Calculated properties

crystal, system, theory, remark, position of the vertical 0 → -1 level above the top of the valence band of Al₀.₂₅Ga₀.₇₅N [eV], reorganisation energy released in charge state -1 after vertical charge transition from 0 [eV], position of the vertical -1 → 0 level above the top of the valence band of Al₀.₂₅Ga₀.₇₅N [eV], reorganisation energy released in charge state 0 after vertical charge transition from -1 [eV], mass-weighted displacement ΔQ between charge states 0 and -1 [amu^½ Å]
H interstitial defect near the Al₂O₃–Al₀.₂₅Ga₀.₇₅N(0001) interface, "5.0 Å into the Al0.25Ga0.75N from interface 2, the N face, (000-1), of Al0.25Ga0.75N against Al2O3, bonded to 1 N at charge +1, bonded to 1 Al + 2 Ga at charge -1", HSE, one site in one model; a metastable level; this method missed its lab check, 3.28, 1.21, 1.07, 1.00, 2.0